First-principles data

When a neutral Ga_In center (site 1 of 2) in In4GaTe3Se2 in C2/m (30-atom simulation cell, with respect to the elemental phases) is calculated with DFT-r2SCAN, the ΔE_f is 0.34 eV.

We ran PBEsol+D3 on a neutral Li interstitial in GaAl7P8 in P3m1 (48-atom cell, from the pure elements) (remark: doubtful: it includes the strain energy of another functional's geometry) and found that its ΔE_f is 0.34 eV.

When a neutral Va_Fe center (12-fold site) in ScW2Fe9 in R-3m (36-atom simulation cell, with respect to the elemental phases) is calculated with DFT-r2SCAN (remark: doubtful), the ΔE_f is 2.29 eV.

We ran DFT-HSE06 on a neutral B_i center in Hf3ZrIn3 in P63/m (28-atom simulation cell, with respect to the elemental phases) (remark: doubtful: it includes the strain energy of another functional's geometry) and found that its ΔE_f is -1.43 eV.

When a neutral Va_P center (next to 6 Ti) in ZrTi3Sb2P2 in P3m1 (32-atom simulation cell, with respect to the elemental phases) is calculated with optB88-vdW (remark: doubtful: it includes the strain energy of another functional's geometry), the ΔE_f is 4.64 eV.

When a neutral Pd_In center in CrPd6In in P4/mmm (32-atom simulation cell, with respect to the elemental phases) is calculated with DFT (LDA) (remark: doubtful: it includes the strain energy of another functional's geometry), the ΔE_f is 1.79 eV.

We ran r²SCAN+SOC on a neutral Va_La center in LaRuPd2Al4 in R-3m (32-atom simulation cell, with respect to the elemental phases) (remark: doubtful: it includes the strain energy of another functional's geometry) and found that its ΔE_f is 3.60 eV.

We ran DFT-HSE06 on a neutral Va_Y center (site 1 of 2) in Y3GeTe2 in Immm (30-atom simulation cell, with respect to the elemental phases) (remark: doubtful: it includes the strain energy of another functional's geometry) and found that its ΔE_f is 2.46 eV.